{"compound": "ScOsGe", "space_group": "P-62m", "system": "geometry optimized at the r²SCAN level", "method": "PBEsol", "ballistic-limit conductance per cross-sectional area, current crossing the (0001) plane [×10¹⁵ S/m²]": 0.521, "ballistic-limit conductance per cross-sectional area, current crossing the (10-10) plane [×10¹⁵ S/m²]": 0.0771, "ballistic-limit conductance per cross-sectional area, current crossing the (11-20) plane [×10¹⁵ S/m²]": 0.0783, "ballistic-limit conductance per cross-sectional area, current crossing the (10-11) plane [×10¹⁵ S/m²]": 0.453}
{"compound": "RuSb", "space_group": "Pnma", "method": "HSE06", "remark": "not checked against measurements; this method has a lower state, which isn't used", "ballistic-limit conductance per cross-sectional area, current crossing the (001) plane [×10¹⁵ S/m²]": 0.501, "ballistic-limit conductance per cross-sectional area, current crossing the (100) plane [×10¹⁵ S/m²]": 0.503, "ballistic-limit conductance per cross-sectional area, current crossing the (010) plane [×10¹⁵ S/m²]": 0.653, "ballistic-limit conductance per cross-sectional area, current crossing the (110) plane [×10¹⁵ S/m²]": 0.635, "ballistic-limit conductance per cross-sectional area, current crossing the (101) plane [×10¹⁵ S/m²]": 0.472, "ballistic-limit conductance per cross-sectional area, current crossing the (011) plane [×10¹⁵ S/m²]": 0.652}
{"compound": "CoSb2", "space_group": "Pnnm", "system": "r2SCAN structure, axes c < a < b", "method": "HSE06", "ballistic-limit conductance per cross-sectional area, current crossing the (001) plane [×10¹⁵ S/m²]": 0.455, "ballistic-limit conductance per cross-sectional area, current crossing the (100) plane [×10¹⁵ S/m²]": 0.218, "ballistic-limit conductance per cross-sectional area, current crossing the (010) plane [×10¹⁵ S/m²]": 0.190, "ballistic-limit conductance per cross-sectional area, current crossing the (110) plane [×10¹⁵ S/m²]": 0.208, "ballistic-limit conductance per cross-sectional area, current crossing the (101) plane [×10¹⁵ S/m²]": 0.416, "ballistic-limit conductance per cross-sectional area, current crossing the (011) plane [×10¹⁵ S/m²]": 0.415}
{"compound": "Li2BaMg2Si2", "space_group": "R-3m", "system": "geometry optimized at the r²SCAN level", "method": "r2SCAN+SOC", "remark": "its Fermi surface is small, so slight doping could change this greatly; it has a gap, or nearly one, in some functional, so may be no metal", "ballistic-limit conductance per cross-sectional area, current crossing the (0001) plane [×10¹⁵ S/m²]": 0.0253, "ballistic-limit conductance per cross-sectional area, current crossing the (10-10) plane [×10¹⁵ S/m²]": 0.0266, "ballistic-limit conductance per cross-sectional area, current crossing the (11-20) plane [×10¹⁵ S/m²]": 0.0266, "ballistic-limit conductance per cross-sectional area, current crossing the (10-11) plane [×10¹⁵ S/m²]": 0.0265}
{"compound": "CsAgCl3", "space_group": "I4/mmm", "system": "geometry optimized at the r²SCAN level", "method": "HSE06", "remark": "without dispersion, so weakly bound layers or chains may lie too far apart", "ballistic-limit conductance per cross-sectional area, current crossing the (001) plane [×10¹⁵ S/m²]": 0.0503, "ballistic-limit conductance per cross-sectional area, current crossing the (100) plane [×10¹⁵ S/m²]": 0.116, "ballistic-limit conductance per cross-sectional area, current crossing the (110) plane [×10¹⁵ S/m²]": 0.112, "ballistic-limit conductance per cross-sectional area, current crossing the (101) plane [×10¹⁵ S/m²]": 0.107, "ballistic-limit conductance per cross-sectional area, current crossing the (111) plane [×10¹⁵ S/m²]": 0.111}
{"compound": "In4PbBi3", "space_group": "I4/mcm", "system": "r2SCAN structure", "method": "r²SCAN", "remark": "without dispersion, so weakly bound layers or chains may lie too far apart", "ballistic-limit conductance per cross-sectional area, current crossing the (001) plane [×10¹⁵ S/m²]": 0.181, "ballistic-limit conductance per cross-sectional area, current crossing the (100) plane [×10¹⁵ S/m²]": 0.387, "ballistic-limit conductance per cross-sectional area, current crossing the (110) plane [×10¹⁵ S/m²]": 0.364, "ballistic-limit conductance per cross-sectional area, current crossing the (101) plane [×10¹⁵ S/m²]": 0.344, "ballistic-limit conductance per cross-sectional area, current crossing the (111) plane [×10¹⁵ S/m²]": 0.345}
{"compound": "BiReO4", "space_group": "Cmcm", "system": "DFT-r2SCAN optimised structure, a_0 < c_0 < b_0", "method": "PBEsol", "ballistic-limit conductance per cross-sectional area, current crossing the (001) plane [×10¹⁵ S/m²]": 0.311, "ballistic-limit conductance per cross-sectional area, current crossing the (100) plane [×10¹⁵ S/m²]": 0.385, "ballistic-limit conductance per cross-sectional area, current crossing the (010) plane [×10¹⁵ S/m²]": 0.0493, "ballistic-limit conductance per cross-sectional area, current crossing the (110) plane [×10¹⁵ S/m²]": 0.377, "ballistic-limit conductance per cross-sectional area, current crossing the (101) plane [×10¹⁵ S/m²]": 0.449, "ballistic-limit conductance per cross-sectional area, current crossing the (011) plane [×10¹⁵ S/m²]": 0.292}
{"compound": "Ta", "space_group": "Im-3m", "system": "r2SCAN structure", "method": "r²SCAN", "ballistic-limit conductance per cross-sectional area, current crossing the (001) plane [×10¹⁵ S/m²]": 1.77, "ballistic-limit conductance per cross-sectional area, current crossing the (110) plane [×10¹⁵ S/m²]": 1.71, "ballistic-limit conductance per cross-sectional area, current crossing the (111) plane [×10¹⁵ S/m²]": 1.72}
{"compound": "ScGe2", "space_group": "Cmcm", "method": "LAK", "remark": "not checked against measurements", "ballistic-limit conductance per cross-sectional area, current crossing the (111) plane [×10¹⁵ S/m²]": 0.620, "orientation-averaged ballistic conductance per unit area [×10¹⁵ S/m²]": 0.580}
{"compound": "LaIr2B2C", "space_group": "I4/mmm", "system": "r2SCAN structure", "method": "LAK", "ballistic-limit conductance per cross-sectional area, current crossing the (001) plane [×10¹⁵ S/m²]": 0.459, "ballistic-limit conductance per cross-sectional area, current crossing the (100) plane [×10¹⁵ S/m²]": 0.641, "ballistic-limit conductance per cross-sectional area, current crossing the (110) plane [×10¹⁵ S/m²]": 0.633, "ballistic-limit conductance per cross-sectional area, current crossing the (101) plane [×10¹⁵ S/m²]": 0.619, "ballistic-limit conductance per cross-sectional area, current crossing the (111) plane [×10¹⁵ S/m²]": 0.624}
{"compound": "LaAuAl3", "space_group": "I4mm", "system": "geometry optimized at the r²SCAN level", "method": "PBEsol", "ballistic-limit conductance per cross-sectional area, current crossing the (001) plane [×10¹⁵ S/m²]": 0.316, "ballistic-limit conductance per cross-sectional area, current crossing the (100) plane [×10¹⁵ S/m²]": 0.347, "ballistic-limit conductance per cross-sectional area, current crossing the (110) plane [×10¹⁵ S/m²]": 0.323, "ballistic-limit conductance per cross-sectional area, current crossing the (101) plane [×10¹⁵ S/m²]": 0.348, "ballistic-limit conductance per cross-sectional area, current crossing the (111) plane [×10¹⁵ S/m²]": 0.327}
{"compound": "LuSn2", "space_group": "Cmcm", "system": "r2SCAN-optimized geometry with lattice parameters c < a < b", "method": "PBEsol", "ballistic-limit conductance per cross-sectional area, current crossing the (001) plane [×10¹⁵ S/m²]": 0.596, "ballistic-limit conductance per cross-sectional area, current crossing the (100) plane [×10¹⁵ S/m²]": 0.501, "ballistic-limit conductance per cross-sectional area, current crossing the (010) plane [×10¹⁵ S/m²]": 0.421, "ballistic-limit conductance per cross-sectional area, current crossing the (110) plane [×10¹⁵ S/m²]": 0.495, "ballistic-limit conductance per cross-sectional area, current crossing the (101) plane [×10¹⁵ S/m²]": 0.536, "ballistic-limit conductance per cross-sectional area, current crossing the (011) plane [×10¹⁵ S/m²]": 0.594}
{"compound": "δ′-NbN", "space_group": "P63/mmc", "system": "r2SCAN structure", "method": "r²SCAN", "ballistic-limit conductance per cross-sectional area, current crossing the (0001) plane [×10¹⁵ S/m²]": 0.336, "ballistic-limit conductance per cross-sectional area, current crossing the (10-10) plane [×10¹⁵ S/m²]": 0.267, "ballistic-limit conductance per cross-sectional area, current crossing the (11-20) plane [×10¹⁵ S/m²]": 0.274, "ballistic-limit conductance per cross-sectional area, current crossing the (10-11) plane [×10¹⁵ S/m²]": 0.291}
{"compound": "YOsB2", "space_group": "Pnma", "system": "relaxed using the r2SCAN functional, b the shortest axis and c the longest", "method": "PBEsol", "ballistic-limit conductance per cross-sectional area, current crossing the (111) plane [×10¹⁵ S/m²]": 0.247}
{"compound": "TiB", "space_group": "Pnma", "system": "relaxed using the r2SCAN functional, b the shortest axis and a the longest", "method": "LAK", "ballistic-limit conductance per cross-sectional area, current crossing the (001) plane [×10¹⁵ S/m²]": 0.557, "ballistic-limit conductance per cross-sectional area, current crossing the (100) plane [×10¹⁵ S/m²]": 0.505, "ballistic-limit conductance per cross-sectional area, current crossing the (010) plane [×10¹⁵ S/m²]": 1.02, "ballistic-limit conductance per cross-sectional area, current crossing the (110) plane [×10¹⁵ S/m²]": 0.936, "ballistic-limit conductance per cross-sectional area, current crossing the (101) plane [×10¹⁵ S/m²]": 0.531, "ballistic-limit conductance per cross-sectional area, current crossing the (011) plane [×10¹⁵ S/m²]": 0.891}
{"compound": "LaPd3S4", "space_group": "Pm-3n", "system": "geometry optimized at the r²SCAN level", "method": "HSE06", "ballistic-limit conductance per cross-sectional area, current crossing the (001) plane [×10¹⁵ S/m²]": 0.226, "ballistic-limit conductance per cross-sectional area, current crossing the (110) plane [×10¹⁵ S/m²]": 0.253, "ballistic-limit conductance per cross-sectional area, current crossing the (111) plane [×10¹⁵ S/m²]": 0.268}